orthorhombic Au1 In1 La2 Se5 [Cmc21], recoil-free γ-ray resonance absorption by gold-197 | r²SCAN+rVV10 | Mössbauer quadrupole splitting of gold 4.02 mm/s | EFG tensor eigenvalue Vzz for Au 37.3 ×10²¹ V/m² | ηQ(Au) 0.32
monoclinic Rb1 Te3 [C2/m] | r²SCAN+rVV10 shifted to the HSE06 gap | RI at 589 nm 2.95
tetragonal Cr1 Ir1 Ni2 [P4/mmm] | r2SCAN | EFG tensor eigenvalue Vzz for Ir -6.24 ×10²¹ V/m² | ηQ(Ir) 0.00 | Ir quadrupolar coupling constant CQ (absolute value) 123 MHz | highest pure quadrupole resonance frequency of iridium 61.6 MHz
HoHg3 [P63/mmc] | r2SCAN | EFG tensor eigenvalue Vzz for Hg -13.7 ×10²¹ V/m² | ηQ(Hg) 0.99 | Hg quadrupolar coupling constant CQ (absolute value) 128 MHz | highest pure quadrupole resonance frequency of mercury 73.7 MHz
monoclinic Ag2 Al1 Mn2 S6 [C2/m] | r²SCAN + SOC | μ_orb of Ag (spins ∥ [1 0 0.39]) 0.005 Bohr magnetons
hexagonal ordered WSe1.5S0.5 [P-6m2], free holes | HSE06 + SOC | maximum power factor divided by relaxation time at room temperature 7.6 ×10¹⁰ W/(m K² s) | maximum power factor divided by relaxation time at 600 K 17 ×10¹⁰ W/(m K² s) | maximum power factor divided by relaxation time at 900 K 27 ×10¹⁰ W/(m K² s)
orthorhombic Cs5 Pb1 S4 [Pmmn] | r²SCAN+rVV10 | 5p orbital population per Cs atom (occupied states) 6.0 | DOS-weighted average of E − E_VBM over occupied Cs 5p states -9.21 eV | 6s orbital population per Pb atom (occupied states) 1.7 | DOS-weighted average of E − E_VBM over occupied Pb 6s states -7.87 eV | 6p orbital population per Pb atom (occupied states) 1.8 | 3p orbital population per S atom (occupied states) 5.1
triclinic Au1 O8 P2 Ru1 [P-1], recoil-free γ-ray resonance absorption by gold-197 | r2SCAN | Mössbauer quadrupole splitting of gold -2.21 mm/s | EFG tensor eigenvalue Vzz for Au -19.9 ×10²¹ V/m² | ηQ(Au) 0.55
tetragonal Cu1 Mn1 Pd6 [P4/mmm] | r²SCAN + SOC | MAE density -0.18 MJ/m³ | E_MCA -0.13 meV per magnetic atom
tetragonal C2 Ta1 Ti1 [P4/mmm], neutral vacancy on the Ta sublattice, Ta-rich | r2SCAN (remark: ends as Ti on Ta's site beside a vacancy of Ti) | formation energy 5.65 eV
BaPtIO6 [P312] | r²SCAN shifted to the HSE06 gap | refractive index for 589 nm light polarised normal to the c axis 2.26 | nc(589 nm) 1.86
tetragonal Au3 Fe1 Sc4 [P4/mmm] | r²SCAN + SOC | MAE density -0.62 MJ/m³ | E_MCA -0.58 meV per magnetic atom